MgAl2P2 [P63/mmc] | r2SCAN (remark: doubtful: the gap is so narrow that the bands may be crossed or inverted) | theoretical bandgap 0.0 eV
Fe2Pt3Ni3 [Cm] | PBEsol+DMFT | highest long-lived on-site d-electron moment in the paramagnetic (PM) phase 2.556 Bohr magnetons | highest instantaneous on-site magnetic moment of the d electrons 2.791 Bohr magnetons